| Formula | Case | Theory | Remark | Result |
|---|---|---|---|---|
| HfO2/SiO2 on Si0.5Ge0.5(001) strained to Si | mean line of the regular Si atoms inside the amorphous SiO2 on the channel's upper face in a stack | r2SCAN ΔSCF on HSE06 geometries | one small model of the interface; the alloy is an ordered stand-in; includes this model's interface dipole | Si 2p core-level binding energy with respect to the valence band maximum of Si0.5Ge0.5, calibrated against one experimental line 103.59 eV |
| SiO2-on-silicon system with (001) substrate orientation | mean line of the regular Si atoms inside the amorphous SiO2 in a stack | HSE06 ΔSCF | one small model of the interface; includes this model's interface dipole | binding-energy separation between the Si 2p core level and the VBM of Si (calibrated with one measured line) 103.24 eV |
| TiN(001)/a-HfO2/TiN(001) (+5.2 O/nm²) | added Si atom (bonded to 2 O at 1.66 to 1.68 Å and 2 N at 1.74 to 1.77 Å; 0.9 Å outside the electrode's outer plane) at Si on Ti's site (0.9 Å outside the electrode's outer plane) in a stack | PBEsol ΔSCF on r2SCAN geometries | atoms' shifts narrowly missed their lab check; one small model of the interface; the stack has a lower, rebuilt form; includes a wider rearrangement of the stack; atoms move off their sites; the oxide's binding energies are probably too high | Si 2p binding energy relative to the Fermi level, calibrated to one measured line 101.33 eV |
| Si3N4-on-silicon system with (111) substrate orientation | mean line of the regular Si atoms inside the amorphous Si3N4 in a stack | r2SCAN ΔSCF on HSE06 geometries | one small model of the interface; includes this model's interface dipole | binding-energy separation between the Si 2p core level and the VBM of Si (calibrated with one measured line) 101.95 eV |
| nitrided SiO2 on the polar faces of 4H-SiC | mean line of the regular Si atoms inside the 4H-SiC in a stack | PBEsol ΔSCF on HSE06 geometries | one small model of the interface | Si 2p core-electron binding energy (CEBE) from the 4H-SiC VBM, with one-line calibration to experiment 99.78 eV |
| model 2 of an amorphous HfO2 film on amorphous SiO2 | mean line of the regular Si atoms inside the amorphous SiO2 in a stack | PBEsol ΔSCF on HSE06 geometries | one small model of the interface | E_CL(Si 2p) − E_VBM(a-HfO2) on a binding-energy scale calibrated to one measured line 101.04 eV |
| amorphous SiO2 layer between (0001)-oriented ruthenium electrodes with an additional 1.1 oxygen atoms per square nanometre | Si atom (bonded to 3 O at 1.62 to 1.67 Å and 1 Si at 2.49 Å; 1.3 Å from the defect's centre; 2.9 Å into the amorphous SiO2 from the electrode's outer plane) at an O vacancy (3.8 Å into the amorphous SiO2 from the electrode's outer plane) in a stack | PBEsol ΔSCF on r2SCAN geometries | atoms' shifts narrowly missed their lab check; one small model of the interface; the oxide's binding energies are probably too high | Si 2p binding energy relative to the Fermi level, calibrated to one measured line 101.47 eV |
| SiO2/Si0.75Ge0.25(110) strained to Si | mean line of the regular Si atoms inside the Si0.75Ge0.25 in a stack | PBEsol ΔSCF on HSE06 geometries | one small model of the interface | Si 2p core-level binding energy with respect to the valence band maximum of Si0.75Ge0.25, calibrated against one experimental line 99.83 eV |